Computed values

Within r2SCAN+rVV10, the reaction SiHCl(g) + H* → SiH2Cl* (insertion in a surface bond) at a surface Si atom on H/Si(110) (1.25 nm² cell) is found to have a transition-state interatomic distance of the Si–Si bond made in the reaction of 2.38 Å, a d(Si–H) at the TS (bond formed) of 1.67 Å, a d(Si–H) at the TS (bond cleaved) of 1.78 Å and a lower bound on the TS imaginary frequency of 287 1/cm.